HSE06 on r2SCAN geometries predicts that an In atom (neighbours O at 2.14, 2.17, 2.17, 2.23, 2.30 and 2.35 Å; nearest metal Zn at 3.06 Å; 4.6 Å from the defect) at an O vacancy (charge +1; the missing O was bonded to 1 In and 3 Zn; nearest metals Zn at 1.9 Å, Zn at 1.9 Å, Zn at 2.5 Å, In at 2.6 Å and In at 3.3 Å) in amorphous In-Zn oxide (In:Zn = 1:3) (remark: not checked against measurements; a learned potential made the glass; it may ionize in a larger cell; this method's Ga and In couplings were 30 to 70% too small in two measured radicals; the isotropic part lacks core polarization; this form is never the stable one in HSE06) has a ¹¹⁵In isotropic hyperfine coupling constant of 69.9 MHz, a smallest-magnitude eigenvalue of the In-115 hyperfine matrix of 69.1 MHz, an intermediate-magnitude principal value of the ¹¹⁵In hyperfine tensor of 69.4 MHz and a largest-magnitude principal value of the ¹¹⁵In hyperfine tensor of 71.1 MHz.
LDA predicts that non-polar orthorhombic (Pbcn) HfO2 with In on 6.25% of the cation sites and Nb on 6.25% of the cation sites (stress-free, one quasi-random Hf28In2Nb2O64 cell) (remark: not checked against measurements) has a pseudocubic short-axis length of 4.874 Å, a second-longest pseudocubic lattice parameter of 5.145 Å and a long-axis lattice parameter of the pseudocubic cell of 5.653 Å.
HSE06-D3(BJ)//r2SCAN+rVV10 gives the reaction Al* + F* + Al(CH3)3(g) → Al(CH3)* + AlF(CH3)2(g) at a top Al atom (originally bonded to 2 O and 2 F) on amorphous Al2O3 surface with an F coverage of 7.2 nm⁻² (1.11 nm² surface cell) (remark: not checked against measurements; one patch of a glass that a learned potential made; the surface is metastable, as it has a lower form) a ligand uptake energy (negative = exothermic) of -0.29 eV.
B2GP-PLYP-D3(BJ)//ωB97X-D3(BJ) predicts that the gas-phase dissociative electron attachment e⁻ + CuCp(PF3) → CuCp⁻ + PF3 (remark: not checked against measurements; a structure keeps a stray imaginary mode) has a thermodynamic threshold energy at 0 K of 1.30 eV.
HSE06 predicts that Al_ad on free-standing ML GaSe (remark: one charge is never the lowest in HSE06 (negative U); such values missed their lab check) has a transition level ε(0/+) measured from the VBM of 2.19 eV, a transition level ε(0/+) measured down from the CBM of 0.65 eV, a vacuum-aligned ε(+1/0) of -4.12 eV, a transition level ε(-/0) measured from the VBM of 2.19 eV, a transition level ε(-/0) measured down from the CBM of 0.66 eV and a vacuum-aligned ε(0/-1) of -4.12 eV.
rev-vdW-DF2 predicts that the band of the rock of CH3 bonded to Si (mixed with the antisymmetric Si-C stretch of CH3 bonded to Si; the 2nd highest in wavenumber of 3 such; 2 modes per cell) at the reacting site after the step O-H* + SiMe3(NMe2) → O-SiMe3* + HNMe2 on Si(100)-(2×1), with one OH and one H on each dimer, and every OH on the same side of the row (1.2 nm² cell) (remark: the product may have lower forms) has an intensity-weighted mean harmonic frequency of 744 cm⁻¹.
r2SCAN-D4//ωB97X-D3(BJ) predicts that the gas-phase dissociative electron attachment e⁻ + MoF5(NHMe) → MoF4(NHMe) + F⁻ (remark: not checked against measurements) has a thermodynamic threshold energy at 0 K of 0.43 eV.
r2SCAN+rVV10 predicts that the surface with Miller indices (-101) of HfO2 in its monoclinic P21/c structure (with water at a chemical potential of -1.5 eV from a free molecule's energy at 0 K, lowest termination found) (remark: not checked against measurements) has a water coverage of 5.8 H2O per nm².
r2SCAN predicts that a missing O atom neighboring a Ge-on-Zr substitution in monoclinic ZrO2 (charge state +2, at the O site coordinated by 3 Zr at 2.05–2.16 Å) (remark: such values missed their lab check) has an initial-state shift in O 1s core-electron binding energy (ΔCEBE) from its perfect-crystal value, for a single atom 1.5 Å from the defect center of 1.07 eV, an initial-state shift in O 1s core-electron binding energy (ΔCEBE) from its perfect-crystal value, for a single atom 1.7 Å from the defect center of 0.90 eV, an initial-state shift in O 1s core-electron binding energy (ΔCEBE) from its perfect-crystal value, for a single atom 2.0 Å from the defect center of 0.75 eV, an initial-state shift in O 1s core-electron binding energy (ΔCEBE) from its perfect-crystal value, for a single atom 2.7 Å from the defect center of -0.15 eV, an initial-state shift in O 1s core-electron binding energy (ΔCEBE) from its perfect-crystal value, for a single atom 2.9 Å from the defect center of 0.88 eV and an oxygen 1s initial-state core-level shift (CLS) in binding energy with respect to the pristine crystal, for the one atom with the lower value among 2 inequivalent types 3.1 Å from the center of the defect of 0.23 eV.
r2SCAN+rVV10 gives the reaction H* + H* → H2(g) (recombinative desorption) at neighbouring atoms of two dimers in one row (Ge-H and Ge-H) on H-covered Ge(001)-2×1 doped with a single C atom at the first atom's dimer-partner site (2.56 nm² surface cell) (remark: not checked against measurements) a reaction energy ΔE_r to the isolated products of 1.62 eV, a reaction energy with products still adsorbed of 1.54 eV and an E_des of the gaseous product of 0.08 eV.
r2SCAN on r2SCAN+rVV10 geometries gives a Hf atom (bonded to 12 C) of intact adsorbed HfCp2Me2 on Mo(110) with half a monolayer of O adsorbed at three-fold hollows in a (2×1) pattern (adsorbate coverage of 0.89 per nm²) (remark: at best metastable, as a reacted form is lower) a ground-state Bader charge of Hf of 2.10 e, a q_Bader(Hf) with the core hole (hole charge included) of 1.80 e and an increase in the adsorbate's Bader electron population with the core hole (an overestimate of the charge transfer) of 0.92.
harmonic transition-state theory on rev-vdW-DF2 gives the reaction SiHF3* → SiHF2* + F* on Ni/Si-terminated NiSi(111) (remark: this method missed its lab check on barriers) a 200 °C forward rate constant, log10(k/s⁻¹) of 3.0, a 300 °C forward rate constant, log10(k/s⁻¹) of 4.5, a 400 °C forward rate constant, log10(k/s⁻¹) of 5.6, a log10 of the reverse rate constant in s⁻¹ at 300 °C, per site at unit coverages of -2.6 and a log10 of the reactive sticking coefficient at 300 °C of -8.8.
HSE06 on r2SCAN geometries predicts that GaAs (F-43m) with Bi on 3.12% of the As sites (6.9×10²⁰ cm⁻³) (periodic array of neutral dopants, at the undoped r2SCAN lattice, no spin-orbit coupling) (remark: not checked against measurements) has a height of the L valley above the bottom of the conduction band in the pure host of 0.411 eV and a doping-induced change in the conduction valley offset E_L − E_c of 0.000 eV.
B2GP-PLYP-D3(BJ)//ωB97X-D3(BJ) predicts that gaseous InOI (name: iodooxoindium) (remark: not checked against measurements; probably a little low, as the bonds to iodine come out too short) has a VEA of 1.00 eV and an E(neutral) − E(anion) at the anion's equilibrium geometry of 3.08 eV.
B2GP-PLYP-D3(BJ)//ωB97X-D3(BJ) gives the gas-phase dissociative electron attachment e⁻ + SeMe(vinyl) → SeMe + C2H3⁻ (remark: not checked against measurements) a thermodynamic threshold energy at 0 K of 2.50 eV.
r2SCAN+rVV10 gives wurtzite GaN with Mg on 8.33% of the cation sites and Ti on 8.33% of the cation sites ((0001) film at 0% biaxial strain, one quasi-random Ga40Mg4Ti4N48 cell) a Q_Bader(Ga), mean of 1.66 e, a Q_Bader(Mg), mean of 1.70 e, a Q_Bader(Ti), mean of 2.04 e and a Q_Bader(N), mean of -1.70 e.
rev-vdW-DF2 predicts that W(CO)6 adsorbed on bare Co(0001) (coverage 1.19 per nm², intact) (remark: at best metastable, as a reacted form is lower in r2SCAN+rVV10) has a shortest C-Co bond length between adsorbate and surface of 1.82 Å.
ωB97M-V//r2SCAN+rVV10 predicts that the reaction Mg(N2H4)* + 2 Cl* → Mg vacancy + MgCl2(N2H4)(g) at a top Mg atom (originally bonded to 5 Cl) on MgCl2(10-14) (1.56 nm² surface cell) (remark: not checked against measurements) has an etch product desorption energy of 3.23 eV.
rev-vdW-DF2 predicts that substitutional Ti at a lattice site 3.4 Å below the ferromagnetic Ni(100) surface has a Ti height above the topmost atoms of the clean surface of -3.43 Å, a distance of Ti from the ideal lattice position of 0.01 Å, a Ti–Ni nearest-neighbour distance of 2.47 Å, a Bader effective charge of Ti of 1.27 e, a change in the slab's magnetic moment of -3.7 μB and a largest shift in a host atom's position of 0.07 Å.
rev-vdW-DF2//r2SCAN+rVV10 gives tetrakis(tert-butoxo)hafnium adsorbed on a full inhibitor layer of trimethoxy(propyl)silane (bound by Si(nPr)(OMe)3 → SiC5H13O2* + CH2O* + ½ H2; 2.0 per nm²) on W(110) (clean surface) (1.48 nm² supercell) (remark: not checked against measurements) a molecular ΔE_ads (negative for binding) of -0.90 eV.
LC-ωPBE-D3(BJ)/SMD//B3LYP-D4 gives the aqueous cleavage of the Si-Si bond of SiH2(SiH3)-SiH3 (a cluster model of silicon) by water (helped by H3PO4) (3 further explicit waters, etchant at 1 mol/L, direct path with no adduct) (remark: this method missed its lab check) a Gibbs free energy of the reactant complex relative to the separated reactants at 25 °C of 23.1 kJ/mol, a free energy of activation (ΔG‡) measured from the separate reactants for Si-Si bond rupture accompanied by Si-O bond formation and 3 hydrogen transfers at 25 °C of 149.8 kJ/mol and a product-complex free energy at 25 °C, referenced to the free reactants of -23.9 kJ/mol.
LDA predicts that (Be, Zr)-codoped w-AlN with Be on 8.33% and Zr on 8.33% of cation sites (0 GPa, Al40Be4Zr4N48 quasirandom supercell, single configuration) (remark: the same calculation in HSE06 missed its lab check) has a theoretical E_g (counting any defect levels) of 2.64 eV.
r2SCAN gives Sr-doped wurtzite ZnO with Sr on 8.33% of cation sites (0 GPa, Zn44Sr4O48 quasirandom supercell, single configuration) (remark: not checked against measurements) a c-axis longitudinal acoustic velocity with piezoelectric stiffening of 6.13 km/s.
HSE06 ΔSCF on r2SCAN geometries predicts that an oxygen divacancy in α-BeO (charge 0, atom: O with 4 Be at 1.64 to 1.66 Å, 2.7 Å from the defect) (remark: such values missed their lab check) has a change in oxygen 1s binding energy from its perfect-crystal value of -0.13 eV.